Simulation summary

Calculations on the Si_i defect in diamond cubic silicon (charge 0, atom: Si with 5 Si at 2.35 to 2.48 Å, bonded to the defect's own Si) with PBEsol ΔSCF on r2SCAN geometries (remark: such values missed their lab check; one k-point can split like atoms by about 0.3 eV; the frozen core may make Si's shifts 10 to 20% too large) yield a Si 2p core-level shift (CLS) referenced to the ideal bulk crystal of 0.34 eV.
Calculations on a Si atom (bonded to 1 H at 1.46 Å, 1 O at 1.64 Å and 2 Si at 2.35 to 2.36 Å; 0.7 Å into the Si from the interface) in a stack of SiO2 on Si(001) under 1.5% biaxial tension with HSE06 ΔSCF (remark: atoms' shifts narrowly missed their lab check; one small model of the interface; the frozen core made Si's shifts 12% too large in test molecules) yield a silicon 2p binding energy minus its average over the interior of the Si layer of 0.91 eV.
With r2SCAN ΔSCF on HSE06 geometries, we obtain for a Si atom (bonded to 4 O at 1.60 to 1.64 Å; 4.7 Å into the amorphous SiO2 from the interface at the C face (000-1) of 4H-SiC) in a stack of SiO2/4H-SiC (polar faces) (remark: atoms' shifts narrowly missed their lab check; one small model of the interface; the frozen core made Si's shifts 12% too large in test molecules; includes this model's interface dipole) a Si 2p core-electron binding energy shift (ΔCEBE), with the 4H-SiC interior average set to zero of 2.56 eV.
Calculations on the V_O defect in zircon-type hafnium silicate (charge +2, atom: Si with 4 O at 1.60 to 1.76 Å, 2.5 Å from the defect) with PBEsol ΔSCF on r2SCAN geometries (remark: such values missed their lab check; the frozen core may make Si's shifts 10 to 20% too large) yield a Si 2p core-level shift (CLS) referenced to the ideal bulk crystal of 0.93 eV.